Crystal, Functional, Remark, Interlayer binding energy per unit area [meV Å⁻²], Vertical distance between the layers [Å], Interfacial dipole [eV]
PtTeS/WSe2 vdW heterojunction, r²SCAN+rVV10, "unreliable, as it has next to no gap", 16.9, 3.32, 0.296
WTe2/WS2 vdW heterojunction, r²SCAN+rVV10, -, 17.6, 3.67, -0.0687
CdBr2/PtTeS vdW heterojunction, r²SCAN+rVV10, -, 11.8, 3.39, -0.140
HfSeS/PdSe2 vdW heterojunction, r²SCAN+rVV10, -, 13.8, 3.25, 0.0439
GaS/BiITe vdW heterojunction, r²SCAN+rVV10, -, 11.7, 3.60, -0.0220
MoSeTe/WSeTe vdW heterojunction, r²SCAN+rVV10, -, 17.4, 3.96, 0.0446
PtSSe/MoS2 vdW heterojunction, r²SCAN+rVV10, -, 16.1, 3.51, -0.0343
WSeTe/MoSSe vdW heterojunction, r²SCAN+rVV10, -, 17.8, 3.78, -0.0918